formula  symmetry  theory  distance to the next valence band [eV]
Na2TiGeS5  Cmc21  r2SCAN meta-GGA  0.00
Al2 Ca1 Se4  No. 66  r²SCAN+rVV10  0.00
3R β-cuprous thiocyanate  -  r2SCAN meta-GGA  0.00
Cu4 Li2 S3  No. 12  r2SCAN meta-GGA  0.29